{"compound": "tantalum niobium molybdenum carbide TaNbMo2C2", "space_group": "P3m1", "method": "DFT (PBEsol)", "lowest optical-branch frequency at the BZ center (negative for an imaginary mode) [1/cm]": 82.52, "phonon-limited basal-plane resistivity at 300 K [μΩ·cm]": 13.15, "phonon contribution to the c-axis resistivity at 300 K [μΩ·cm]": 10.78, "electron-phonon mass enhancement parameter λ": 0.317, "electronic mean free path at T = 300 K [nm]": 9.779}
{"compound": "Y2Sc2AlN5", "space_group": "R-3m", "method": "RS-DDH", "calculated energy gap [eV]": 1.0}
{"compound": "Ba2Rh intermetallic", "space_group": "P63mc", "method": "hybrid DFT (HSE06)", "remark": "without LO-TO splitting", "highest optical phonon frequency at Γ [1/cm]": 105}
{"compound": "silver copper aluminum oxide AgCu2AlO4", "space_group": "I-42m", "method": "PET-OMat-S (machine-learned potential)", "bulk modulus B0 [GPa]": 108}
{"compound": "Nb2Tl", "space_group": "I4/mmm", "method": "rSCAN", "formation energy from the elements [eV/atom]": 0.2}
{"compound": "CaLaAuZn intermetallic", "space_group": "F-43m", "method": "DFT (PBEsol)", "remark": "without LO-TO splitting", "highest optical phonon frequency at Γ [1/cm]": 173}
{"compound": "ZrCuSi", "space_group": "P-6m2", "method": "TM", "remark": "doubtful: it relaxed to a cell whose proportions differ from the given one's by over 8%", "cell volume per atom [Å^3/atom]": 15}
{"compound": "Tl2PbI4", "space_group": "C2/m", "method": "hybrid DFT (HSE06)", "lowest optical-branch frequency at the BZ center (negative for an imaginary mode) [1/cm]": 20.24}
{"compound": "V3Ir5 intermetallic", "space_group": "Amm2", "method": "BLYP", "calculated energy gap [eV]": 0.0}
{"compound": "In4N3Sb", "space_group": "Pmm2", "method": "r2SCAN+SOC", "formation energy from the elements [eV/atom]": 0.1}
{"compound": "nickel cobalt oxide NiCoO2", "space_group": "R-3m", "system": "(0001) biaxial strain, ε = +2.4%", "method": "hybrid DFT (HSE06)", "electronic density of states near the Fermi level (within about 0.2 eV) [states/eV per atom]": 0.087, "strain-induced change in total energy [meV per atom]": 12.49, "⟨σ∥⟩ (tension positive) [GPa]": 8.537}
{"compound": "Cd5S2Se2Te", "space_group": "R3m", "method": "TM", "electronic density of states near the Fermi level (within about 0.2 eV) [states/eV per atom]": 0.121}
{"compound": "Zr2IClBr4", "space_group": "Pm", "method": "vdW-DF-cx", "formation energy from the elements [eV/atom]": -1.9}
{"compound": "Ga2NP", "space_group": "R3m", "system": "(0001) biaxial strain, ε = -1.5%", "method": "SevenNet-0 (machine-learned potential)", "cell volume per atom [Å^3/atom]": 16}
{"compound": "β-anhydrous magnesium chloride", "method": "PET-OMat-S+D3(BJ) (machine-learned potential)", "average κL at 300 K [W m-1 K-1]": 7.654, "lattice thermal conductivity perpendicular to the c axis at 300 K [W m-1 K-1]": 10.61, "lattice thermal conductivity in the c direction at 300 K [W m-1 K-1]": 1.749, "isotopically pure lattice thermal conductivity κ_pure at 300 K, averaged over x, y and z [W m-1 K-1]": 7.841}
{"compound": "K3MgCuBiO6", "space_group": "C2", "method": "PBEsol+SOC", "largest atomic spin magnetic moment [μB]": 0.568, "magnitude of the largest atomic orbital magnetic moment [μB]": 0.090}
{"compound": "Co2AgAl intermetallic", "space_group": "P3m1", "system": "uniaxial [1-100] strain of -1%", "method": "r2SCAN+rVV10", "electronic density of states near the Fermi level (within about 0.2 eV) [states/eV per atom]": 0.437, "⟨vF⟩ [10⁵ m/s]": 4.265, "near-EF spin polarization [%]": -35.98, "largest atomic spin magnetic moment [μB]": 2.081}
{"compound": "Na2ScSbSe4", "space_group": "P2/m", "method": "LDA (VWN)", "calculated energy gap [eV]": 1.1}
{"compound": "Au8SeF6", "space_group": "R-3", "method": "DFT (r2SCAN)", "cell volume per atom [Å^3/atom]": 16}
{"compound": "TiIn3 intermetallic", "space_group": "I4/mmm", "method": "HSE12s", "electronic density of states near the Fermi level (within about 0.2 eV) [states/eV per atom]": 0.377, "⟨vF⟩ [10⁵ m/s]": 6.175, "Hill-averaged shear modulus GH [GPa]": 44.99, "E_Hill [GPa]": 114.6, "C11 [GPa]": 138.0, "C12 [GPa]": 81.19}
{"compound": "YCuAu2", "space_group": "P4/mmm", "method": "optB86b-vdW", "formation energy from the elements [eV/atom]": -0.4}
{"compound": "silver mercury indium selenide AgHg2InSe4", "space_group": "Cm", "method": "HISS+SOC", "conduction-band effective mass [m_e]": 0.07}
{"compound": "MgZnSSe", "space_group": "Pmm2", "system": "+2% biaxial strain in the (001) plane", "method": "DFT (PBEsol)", "calculated energy gap [eV]": 1.9}
{"compound": "Ti3NbRu intermetallic", "space_group": "R3m", "method": "SCAN", "calculated energy gap [eV]": 0.0}